Simulation summary

Crystal & Space group & Theory & Result & experimental value \\
\hline
Br2MoO2 & Pmm2 & r²SCAN+rVV10 shifted to the HSE06 gap & refractive index at 589 nm for light polarized along a 6.40; n_b(589 nm) 1.92; index of refraction along c at a wavelength of 589 nm 2.30 & - \\
Ba3O9Ru2Zn & P-3m1 & r²SCAN shifted to the HSE06 gap & refractive index for 589 nm light polarised normal to the c axis 2.79; index of refraction along c at a wavelength of 589 nm 2.83 & - \\
BiCdClSe2 & C2/m & r²SCAN shifted to the HSE06 gap with spin–orbit coupling & refractive index at 31° from [001] at a wavelength of 589 nm 3.17; 589 nm refractive index along an indicatrix axis inclined at 28° to a 4.01; n_b(589 nm) 4.48 & - \\
Cu2NdO2PrS2 & P4mm & r²SCAN shifted to the HSE06 gap & refractive index for 589 nm light polarised normal to the c axis 2.67; index of refraction along c at a wavelength of 589 nm 2.51 & - \\
BO3Pu & P21/m & r²SCAN shifted to the HSE06 gap & refractive index at 17° from [001] at a wavelength of 589 nm 1.86; n_b(589 nm) 1.94; 589 nm refractive index along an indicatrix axis inclined at 33° to a 1.98 & - \\
La3AmO7 & Cmcm & r²SCAN shifted to the HSE06 gap & refractive index at 589 nm for light polarized along a 2.20; n_b(589 nm) 2.16; index of refraction along c at a wavelength of 589 nm 2.17 & - \\
C10H2Cl4F3NO2 & P-1 & r²SCAN+rVV10 shifted to the HSE06 gap & 589 nm refractive index along an indicatrix axis inclined at 48° to a 1.51; refractive index at 589 nm for light polarized at 28° to b 2.02; refractive index at 34° from [001] at a wavelength of 589 nm 2.07 & - \\
C8H14N2O2 & P-1 & r²SCAN+rVV10 shifted to the HSE06 gap & 589 nm refractive index along an indicatrix axis inclined at 29° to a 1.55; refractive index at 589 nm for light polarized at 46° to b 1.69; refractive index at 48° from [001] at a wavelength of 589 nm 1.91 & - \\
LiTe3TlU & Cmcm & r²SCAN+rVV10 shifted to the HSE06 gap & refractive index at 589 nm for light polarized along a 3.39; n_b(589 nm) 3.08; index of refraction along c at a wavelength of 589 nm 2.40 & - \\
Cu3NbSSe3 & R3m & r²SCAN shifted to the HSE06 gap & refractive index for 589 nm light polarised normal to the c axis 2.94; index of refraction along c at a wavelength of 589 nm 2.89 & - \\
Sr3TaP3O & Pnma & r²SCAN+rVV10 shifted to the HSE06 gap & refractive index at 589 nm for light polarized along a 2.67; n_b(589 nm) 3.31; index of refraction along c at a wavelength of 589 nm 3.34 & - \\
BrI2RbSr & P4/mmm & r²SCAN+rVV10 shifted to the HSE06 gap & refractive index for 589 nm light polarised normal to the c axis 1.78; index of refraction along c at a wavelength of 589 nm 1.75 & - \\
Ba2Zn(PO4)2 & C2/m & r²SCAN shifted to the HSE06 gap & refractive index at 3° from [001] at a wavelength of 589 nm 1.63; n_b(589 nm) 1.64; index of refraction at 589 nm approximately perpendicular to the bc-plane 1.65 & - \\
K6MnSe4 & P63mc & r²SCAN+rVV10 shifted to the HSE06 gap & refractive index for 589 nm light polarised normal to the c axis 2.05; index of refraction along c at a wavelength of 589 nm 2.03 & - \\
BiCl6La & C2/m & r²SCAN shifted to the HSE06 gap with spin–orbit coupling & n_b(589 nm) 1.99; 589 nm refractive index along an indicatrix axis inclined at 31° to a 2.09; refractive index at 47° from [001] at a wavelength of 589 nm 2.11 & - \\
CoCrLi2S4 & C2/m & r²SCAN shifted to the HSE06 gap & index of refraction at 589 nm approximately perpendicular to the bc-plane 3.23; refractive index at 589 nm for light polarized at 3° to b 3.82; refractive index at 6° from [001] at a wavelength of 589 nm 3.92 & - \\
C32H28F6N8O4Zn & P-1 & r²SCAN+rVV10 shifted to the HSE06 gap & 589 nm refractive index along an indicatrix axis inclined at 4° to a 1.67; refractive index at 589 nm for light polarized at 47° to b 1.72; refractive index at 47° from [001] at a wavelength of 589 nm 1.76 & - \\
α-HC(NH2)2SnI3 & Amm2 & r²SCAN shifted to the HSE06 gap with spin–orbit coupling & refractive index at 589 nm for light polarized along a 2.99; n_b(589 nm) 2.94; index of refraction along c at a wavelength of 589 nm 2.87 & - \\
Bi2CaO6Zr & R3 & r²SCAN shifted to the HSE06 gap & refractive index for 589 nm light polarised normal to the c axis 2.32; index of refraction along c at a wavelength of 589 nm 2.26 & - \\
1T-S2Ti & P-3m1 & r²SCAN+rVV10 shifted to the HSE06 gap & refractive index for 589 nm light polarised normal to the c axis 4.75; index of refraction along c at a wavelength of 589 nm 3.62 & refractive index = 3.7, refractive index = 3.79 (at 589 nm, only one index listed) \\
O6Si2W & C2/c & r²SCAN+U shifted to the HSE06 gap & refractive index at 4° from [001] at a wavelength of 589 nm 1.89; n_b(589 nm) 1.93; index of refraction at 589 nm approximately perpendicular to the bc-plane 1.96 & - \\
Ca2IrO6Sr & P21/c & r²SCAN shifted to the HSE06 gap & index of refraction along c at a wavelength of 589 nm 2.49; n_b(589 nm) 2.59; index of refraction for 589 nm light polarized perpendicular to the bc-plane 2.81 & - \\
LiCN & Pnma & r²SCAN shifted to the HSE06 gap & refractive index at 589 nm for light polarized along a 1.51; n_b(589 nm) 1.39; index of refraction along c at a wavelength of 589 nm 1.49 & - \\
Br8Cs3Mn2Tl & P-3m1 & r²SCAN+U+rVV10 shifted to the HSE06 gap & refractive index for 589 nm light polarised normal to the c axis 1.80; index of refraction along c at a wavelength of 589 nm 1.87 & - \\